First-principles data

With r2SCAN meta-GGA, we obtain for EuAsO2Cl (space group P2_1/m) a conduction-band effective mass of 0.99 m_e.
With r2SCAN meta-GGA, we obtain for Na2LiGaP2 (space group Cmce) a conduction-band effective mass of 0.85 m_e.
With r²SCAN+rVV10, we obtain for cesium hydride (CsH) (space group Cmcm) a conduction-band effective mass of 0.45 m_e.
With r2SCAN meta-GGA, we obtain for LuY3O6 (space group C2) a conduction-band effective mass of 0.54 m_e.
Calculations on Ce2Ta2O7Cl2 (space group C2/m) with r²SCAN+U yield a conduction-band effective mass of 2.80 m_e.
With r²SCAN+U, we obtain for FeCrF5 (space group P-1) a conduction-band effective mass of 1.50 m_e.
With r2SCAN meta-GGA, we obtain for Na6O(SeO4)2 (space group Fm-3m) a conduction-band effective mass of 0.52 m_e.
With r2SCAN meta-GGA, we obtain for Ba2RhTaO6 (space group Fm-3m) a conduction-band effective mass of 0.49 m_e.
With r²SCAN+rVV10, we obtain for ordered InBr0.8Cl0.2 (space group R-3m) a conduction-band effective mass of 0.29 m_e.
Calculations on AlHTe (space group P1) with r²SCAN+rVV10 yield a conduction-band effective mass of 0.61 m_e.
With r2SCAN meta-GGA, we obtain for Ca2ZnP2 (space group Cmc21) a conduction-band effective mass of 0.38 m_e.
With r2SCAN meta-GGA, we obtain for RbAg2AsO4 (space group I-42m) a conduction-band effective mass of 0.33 m_e.